Simulation summary

Within r²SCAN, a (10-1)-oriented surface of Sr2YNbO6 (strontium yttrium niobate) in P21/c, #14 is found to have a surface energy of 1.18 J/m2.
Within r²SCAN with HSE06 band edges, the Ho/CdS (000-1) metal-semiconductor junction (remark: this method failed a lab check: a barrier's change between two contacts on one III–V crystal; this method failed a lab check: a barrier's change between two nitrides or other such compounds on Si or Ge; 4f levels left out) is found to have an electron barrier of 0.155 eV and a hole barrier of 2.01 eV.
Within r²SCAN with HSE06 band edges, the Rh2Si/InAs (110) metal-semiconductor junction (remark: this method failed a lab check: a barrier's change between two contacts on one III–V crystal; this method failed a lab check: a barrier's change between two nitrides or other such compounds on Si or Ge) is found to have an electron barrier of -0.531 eV and a hole barrier of 0.781 eV.
Within r²SCAN+rVV10, an YbIn (110)/hexagonal BN (0001) junction (remark: this method failed a lab check: work of separation) is found to have a work of separation of 0.334 J/m².
Within r²SCAN+rVV10, a BaZnO2 (0001)/ZnGa2O4 (111) junction is found to have a work of separation of 2.62 J/m², a shortest distance across of 1.82 Å and an interface dipole of 0.635 eV.
Within r²SCAN+rVV10, a Co2MnSi (110)/Bi2SiO5 (110) junction is found to have a shortest distance across of 1.91 Å and an interface dipole of 1.34 eV.
Within r²SCAN+rVV10, Fm-3m TbAs(100) on P-3m1 TiSe2(0001) is found to have a work of separation of 0.626 J/m², a shortest distance across of 3.06 Å and a contact potential of -1.54 eV.
Within r²SCAN+rVV10, 1L-WSi2N4 supported on V (100) is found to have a unrelaxed work of separation of 1.04 J/m², a spacing of 2.26 Å, a work function of the contact of 3.93 eV and a change of vacuum level on adding the sheet of -0.845 eV.
the Ga2Te5 (101)/Ca3SiO (100) heterojunction was studied in r²SCAN+rVV10 with HSE06 band edges, where its valence offset (film less substrate) equals -0.790 eV and its conduction offset (film less substrate) equals 0.151 eV.
ZrSiO4 in I41/amd was studied in r²SCAN, where its bulk modulus equals 226 GPa. In experiments on it, the bulk modulus is 227.9 GPa (zircon, single crystal, 298 K, adiabatic, nonmetamict).
Within r²SCAN+rVV10 with HSE06 band edges, the Sb2Te3 (0001)/AlN (11-20) heterojunction is found to have a valence offset (film less substrate) of 1.55 eV and a conduction offset (film less substrate) of -3.89 eV.
a Hf (0001)/CuAl2 (110) junction was studied in r²SCAN+rVV10, where its work of separation equals 3.44 J/m², its shortest distance across equals 2.70 Å and its contact potential equals 0.151 eV.